DFT results

amorphous InGaZnO4 with a low mass density of 5.53 g cm⁻³, Zn atom (neighbours O at 1.84, 1.93 and 1.95 Å; nearest metal In at 3.05 Å; 2.24 Å from the defect) at an O vacancy (charge +2; the missing O was bonded to 2 In, 1 Ga and 1 Zn; nearest metals Zn at 2.2 Å, In at 2.5 Å, In at 2.6 Å, Ga at 3.0 Å and Ga at 3.3 Å) by r²SCAN (remark: such values missed their lab check; a learned potential made the glass; includes a lasting rearrangement of the glass) => ⁶⁷Zn quadrupolar coupling constant C_Q 47.8 MHz, electric field gradient asymmetry parameter 0.59
amorphous 1:3:6 indium-gallium-zinc oxide, Zn atom (bonded to 4 O; 3.08 Å from the defect) at interstitial H (charge +1; as a hydroxyl; nearest metals Zn at 2.5 Å, Zn at 2.5 Å, In at 2.7 Å, Ga at 2.9 Å and Zn at 3.0 Å) by HSE06 on r2SCAN geometries (remark: such values missed their lab check; a learned potential made the glass; the structure isn't a minimum in HSE06) => ⁶⁷Zn quadrupolar coupling constant C_Q 34.4 MHz
a-In-Zn-O (cation ratio In:Zn = 1:1), Zn atom (bonded to 5 O at 1.91 to 2.50 Å), no defects, quench #4 by LAK on r2SCAN geometries (remark: such values missed their lab check; a learned potential made the glass) => ⁶⁷Zn quadrupolar coupling constant C_Q -25.0 MHz
a-Ga-Zn-O (cation ratio Ga:Zn = 1:5), Zn atom (bonded to 4 O; 3.84 Å from the defect) (the lower in coupling of 2 such) at an O vacancy holding two H (charge +2; as one H on metal and a hydroxyl; the missing O was bonded to 4 Zn; nearest metals Zn at 2.1 Å, Zn at 2.2 Å, Zn at 2.3 Å, Zn at 2.8 Å and Zn at 3.7 Å) by HSE06 on r2SCAN geometries (remark: such values missed their lab check; a learned potential made the glass) => ⁶⁷Zn quadrupolar coupling constant C_Q -27.6 MHz
amorphous 1:3:2 indium-gallium-zinc oxide, Zn atom (bonded to 5 O at 1.93 to 2.47 Å), no defects, quench #3 by HSE06 on r2SCAN geometries (remark: such values missed their lab check; a learned potential made the glass) => ⁶⁷Zn quadrupolar coupling constant C_Q 22.0 MHz
amorphous 2:2:1 indium-gallium-zinc oxide, Zn atom (bonded to 4 O at 1.90 to 2.01 Å), no defects, quench #2 by r2SCAN with semicore states (remark: such values missed their lab check; a learned potential made the glass) => ⁶⁷Zn quadrupolar coupling constant C_Q 26.1 MHz
a-Ga-Zn-O (cation ratio Ga:Zn = 1:2), Zn atom (bonded to 4 O at 1.94 to 2.05 Å), no defects, quench #1 by HSE06 on r2SCAN geometries (remark: such values missed their lab check; a learned potential made the glass) => ⁶⁷Zn quadrupolar coupling constant C_Q -14.4 MHz
a-In-Zn-O (cation ratio In:Zn = 2:1), Zn atom (bonded to 4 O at 1.91 to 2.09 Å), no defects, quench #2 by LAK on r2SCAN geometries (remark: such values missed their lab check; a learned potential made the glass) => ⁶⁷Zn quadrupolar coupling constant C_Q 24.4 MHz
amorphous In-Zn oxide (In:Zn = 1:5), Zn atom (bonded to 3 O; to 4 O without the defect; 1.85 Å from the defect) at an O vacancy (charge 0; the missing O was bonded to 4 Zn; nearest metals Zn at 1.5 Å, Zn at 1.8 Å, Zn at 2.0 Å, Zn at 2.4 Å and Zn at 3.2 Å) by HSE06 on r2SCAN geometries (remark: such values missed their lab check; a learned potential made the glass) => ⁶⁷Zn quadrupolar coupling constant C_Q 17.8 MHz
a-In-Zn-O (cation ratio In:Zn = 1:3), Zn atom (bonded to 4 O at 1.97 to 2.01 Å), no defects, quench #2 by HSE06 on r2SCAN geometries (remark: such values missed their lab check; a learned potential made the glass) => ⁶⁷Zn quadrupolar coupling constant C_Q 12.3 MHz
amorphous 5:1:6 indium-gallium-zinc oxide, Zn atom (bonded to 4 O; 1.82 Å from the defect) at an O vacancy (charge +2; the missing O was bonded to 1 In and 3 Zn; nearest metals Zn at 1.8 Å, Zn at 2.4 Å, Zn at 2.5 Å, Zn at 2.9 Å and In at 3.2 Å) by LAK on r2SCAN geometries (remark: such values missed their lab check; a learned potential made the glass) => ⁶⁷Zn quadrupolar coupling constant C_Q 12.8 MHz
amorphous In-Ga-Zn oxide (In:Ga:Zn = 5:1:3), Zn atom (bonded to 4 O; 3.02 Å from the defect) at interstitial H (charge -1; as H on metal; nearest metals In at 1.9 Å, In at 2.1 Å, Ga at 2.2 Å, Zn at 3.0 Å and Zn at 3.1 Å) by r²SCAN (remark: such values missed their lab check; a learned potential made the glass; usually not the lowest form at this charge) => ⁶⁷Zn quadrupolar coupling constant C_Q -22.0 MHz, electric field gradient asymmetry parameter 0.56
amorphous In-Ga-Zn oxide (In:Ga:Zn = 3:1:2), Zn atom (bonded to 4 O; 3.54 Å from the defect) at an O vacancy (charge 0; the missing O was bonded to 2 In and 2 Zn; nearest metals Zn at 1.7 Å, In at 2.0 Å, Zn at 2.3 Å, In at 2.5 Å and In at 3.2 Å) by HSE06 on r2SCAN geometries (remark: such values missed their lab check; a learned potential made the glass; it may ionize in a larger cell) => ⁶⁷Zn quadrupolar coupling constant C_Q 21.5 MHz
amorphous 3:1:1 indium-gallium-zinc oxide, Zn atom (bonded to 5 O; 3.83 Å from the defect) at interstitial H (charge -1; as a hydroxyl; nearest metals In at 2.5 Å, Zn at 2.7 Å, In at 2.7 Å, In at 2.8 Å and In at 3.1 Å) by HSE06 on r2SCAN geometries (remark: such values missed their lab check; a learned potential made the glass; it may ionize in a larger cell; metals trap two of the electrons, and in HSE06 such forms are almost never as stable as charge +1; includes a lasting rearrangement of the glass) => ⁶⁷Zn quadrupolar coupling constant C_Q 28.6 MHz
amorphous In-Ga-Zn oxide (In:Ga:Zn = 2:1:2), Zn atom (bonded to 4 O; to 5 O without the defect; 2.94 Å from the defect) at interstitial H (charge -1; as H on metal; nearest metals Ga at 1.6 Å, Ga at 2.1 Å, Zn at 2.9 Å, Ga at 3.2 Å and Ga at 3.2 Å) by r²SCAN (remark: such values missed their lab check; a learned potential made the glass; usually not the lowest form at this charge) => ⁶⁷Zn quadrupolar coupling constant C_Q 14.2 MHz, electric field gradient asymmetry parameter 0.78
amorphous 2:1:1 indium-gallium-zinc oxide, Zn atom (bonded to 4 O and 1 H; to 5 O without the defect; 2.08 Å from the defect) at an O vacancy holding two H (charge +2; as one H on metal and a hydroxyl; the missing O was bonded to 2 Ga and 1 Zn; nearest metals Ga at 1.8 Å, Ga at 1.9 Å, Zn at 2.1 Å, Ga at 2.5 Å and Ga at 3.7 Å) by r²SCAN (remark: such values missed their lab check; a learned potential made the glass) => ⁶⁷Zn quadrupolar coupling constant C_Q -39.8 MHz, electric field gradient asymmetry parameter 0.87
amorphous 1:1:4 indium-gallium-zinc oxide, Zn atom (bonded to 4 O; to 5 O without the defect; 2.57 Å from the defect) at an O vacancy (charge 0; the missing O was bonded to 1 In, 1 Ga and 2 Zn; nearest metals Ga at 1.6 Å, Zn at 1.7 Å, In at 2.4 Å, Zn at 2.6 Å and Zn at 3.3 Å) by LAK on r2SCAN geometries (remark: such values missed their lab check; a learned potential made the glass) => ⁶⁷Zn quadrupolar coupling constant C_Q -18.3 MHz
amorphous In-Ga-Zn oxide (In:Ga:Zn = 4:1:1), Zn atom (bonded to 4 O; 3.46 Å from the defect) at an O vacancy (charge 0; the missing O was bonded to 1 In, 1 Ga and 2 Zn; nearest metals Ga at 1.6 Å, In at 1.7 Å, Zn at 2.4 Å, Zn at 2.5 Å and Zn at 3.5 Å) by r²SCAN (remark: such values missed their lab check; a learned potential made the glass) => ⁶⁷Zn quadrupolar coupling constant C_Q -28.7 MHz, electric field gradient asymmetry parameter 0.69
amorphous In-Ga-Zn oxide (In:Ga:Zn = 1:1:2), Zn atom (bonded to 4 O; 3.15 Å from the defect) at an O vacancy holding one H (charge +1; as H on metal; the missing O was bonded to 1 In, 1 Ga and 2 Zn; nearest metals Zn at 1.6 Å, In at 2.0 Å, Ga at 2.5 Å, Zn at 3.1 Å and Zn at 3.3 Å) by LAK on r2SCAN geometries (remark: such values missed their lab check; a learned potential made the glass; includes a lasting rearrangement of the glass) => ⁶⁷Zn quadrupolar coupling constant C_Q -11.8 MHz
amorphous 2:3:1 indium-gallium-zinc oxide, Zn atom (bonded to 3 O; to 4 O without the defect; 2.47 Å from the defect) at an O vacancy holding two H (charge +2; as one H on metal and a hydroxyl; the missing O was bonded to 2 In, 1 Ga and 1 Zn; nearest metals Ga at 1.8 Å, In at 2.2 Å, Zn at 2.5 Å, In at 2.5 Å and In at 3.6 Å) by HSE06 on r2SCAN geometries (remark: such values missed their lab check; a learned potential made the glass) => ⁶⁷Zn quadrupolar coupling constant C_Q 49.1 MHz
amorphous 4:2:3 indium-gallium-zinc oxide, Zn atom (bonded to 5 O at 2.01 to 2.33 Å), no defects, quench #3 by HSE06 on r2SCAN geometries (remark: such values missed their lab check; a learned potential made the glass) => ⁶⁷Zn quadrupolar coupling constant C_Q 35.8 MHz
a-In-Zn-O (cation ratio In:Zn = 5:1), Zn atom (neighbours O at 1.84, 1.88 and 1.97 Å; nearest metal In at 3.20 Å; 3.71 Å from the defect) at interstitial H (charge +1; as a hydroxyl; nearest metals In at 2.4 Å, In at 2.5 Å, In at 2.6 Å, In at 2.8 Å and In at 3.3 Å) by LAK on r2SCAN geometries (remark: such values missed their lab check; a learned potential made the glass) => ⁶⁷Zn quadrupolar coupling constant C_Q 56.2 MHz, electric field gradient asymmetry parameter 0.38